{"formula": "BiCd2GaO6", "sg": "R3", "xc": "DFT-r2SCAN", "mean atomic volume [Å³/atom]": 12.8}
{"formula": "Mo2N3 (023) surface", "sg": "C2/m", "xc": "DFT-r2SCAN", "surface energy σ [J/m^2]": 2.37}
{"formula": "BaCu (0001) surface", "sg": "P6_3/mmc", "xc": "RPBE", "RPBE ΔE_ads(*N) [eV]": -0.05}
{"formula": "Ag2PdTiO6", "sg": "C2/m", "xc": "rev-vdW-DF2", "formation energy [eV per atom]": -1.00}
{"formula": "ScGeSbO6", "sg": "P-31c", "xc": "DFT-r2SCAN", "mass per unit volume [g/cm^3]": 5.58, "decomposition energy (negative if stable) [meV atom⁻¹]": 21, "energy of cohesion [eV per atom]": 5.34}
{"formula": "Si: silicon with 2 Sb added and 1 Si removed, in charge state +1, structure 81d96f", "xc": "DFT-r2SCAN", "relative energy (starting structure = 0) [eV]": -0.19}
{"formula": "4H-Ag", "sg": "P63/mmc", "case": "(10-12) surface", "experiment": "Ag (Fm-3m): work function 4.74 eV", "xc": "DFT-r2SCAN", "electron work function [eV]": 4.25}
{"formula": "AuCl", "sg": "I41/amd", "xc": "r2SCAN+rVV10", "mean atomic volume [Å³/atom]": 24.3}
{"formula": "Sc2CF2", "sg": "P-3m1", "xc": "DFT-r2SCAN", "mean atomic volume [Å³/atom]": 12.6}
{"formula": "KTh2PaAs4 (0001) surface", "sg": "R-3m", "xc": "DFT-r2SCAN", "electron work function [eV]": 1.10}
{"formula": "BaNiAs (001) surface", "sg": "P2_1/c", "case": "spin polarization neglected", "xc": "DFT-r2SCAN", "surface energy σ [J/m^2]": 0.79}
{"formula": "AcPd2In (100) surface", "sg": "Pnma", "xc": "DFT-r2SCAN", "electron work function [eV]": 2.63}
{"formula": "GaAs: GaAs with 2 N and 1 H added, and 2 As and 1 Ga removed, in charge state −2, structure 34a7e1", "xc": "Our DFT code (PBEsol)", "relative energy (starting structure = 0) [eV]": 0.13}
{"formula": "Na2CdBr2F2", "sg": "I4/mmm", "xc": "DFT-HSE06", "calculated min. direct gap [eV]": 4.43}
{"formula": "YUAsTe2", "sg": "Cmcm", "xc": "DFT-r2SCAN", "mass per unit volume [g/cm^3]": 7.32, "decomposition energy (negative if stable) [meV atom⁻¹]": 128, "energy of cohesion [eV per atom]": 4.66, "total DOS at the Fermi energy [per eV per atom]": 0.09}
{"formula": "Ra2TeSe", "sg": "R-3m", "xc": "r2SCAN+rVV10", "mass per unit volume [g/cm^3]": 6.34, "decomposition energy (negative if stable) [meV atom⁻¹]": 11, "energy of cohesion [eV per atom]": 4.23}
{"formula": "Sc6WO12", "sg": "R-3", "xc": "DFT-HSE06", "calculated band gap [eV]": 4.79}
{"formula": "Hf2SnN MAX phase", "sg": "P63/mmc", "xc": "DFT-r2SCAN", "mass per unit volume [g/cm^3]": 12.24, "decomposition energy (negative if stable) [meV atom⁻¹]": 65, "energy of cohesion [eV per atom]": 6.28, "total DOS at the Fermi energy [per eV per atom]": 0.37}
{"formula": "Nb3NiSi3", "sg": "Immm", "case": "He interstitial defect (He_i)", "xc": "DFT-r2SCAN", "single-atom helium binding energy in the host [eV]": -2.60, "partial atomic volume of a single added He atom [Å^3]": 5.7, "M_tot(host cell + one He atom) − M_tot(host cell) [μB]": 0.00}
{"formula": "Pt/Os(0001) at −2% strain, 285 °C", "xc": "VASP (RPBE)", "d-band center [eV]": -2.60, "lowest second-layer exchange energy [eV]": 0.64, "E_ad of CO [eV]": -1.14, "ν(M–CO) of atop CO [cm^-1]": 480}
{"formula": "NaTaMoO6", "sg": "Ima2", "case": "element: Na, temperature: 600, vacancies: 2", "xc": "PET-MAD corrected by r2SCAN+U, by classical dynamics", "remark": "an upper limit", "log10 of the Na tracer diffusion coefficient (or its upper bound) at 600 K with 2% Na vacancies, from MD with a DFT-corrected potential [cm²/s]": -7.65, "log₁₀ σ_Na (ionic, 600 K, 2% of Na sites vacant, value or upper limit) [log₁₀ of S/cm]": -3.07}
{"formula": "negatively charged NV center in diamond with cap-site and back-site germanium, a strain of (+2%, +2%, −2%) and a ¹³C abundance of 0.57%", "xc": "r2SCAN broken-symmetry total energies", "singlet-minus-triplet energy difference [eV]": 0.033}
{"formula": "Ca3Al2Ge2", "sg": "Immm", "xc": "DFT-PBE", "mass per unit volume [g/cm^3]": 3.02, "decomposition energy (negative if stable) [meV atom⁻¹]": -3, "energy of cohesion [eV per atom]": 3.39, "total DOS at the Fermi energy [per eV per atom]": 0.26}
{"formula": "ThCu2P2 (01-12) surface", "sg": "P-3m1", "xc": "DFT-r2SCAN", "surface energy σ [J/m^2]": 0.79}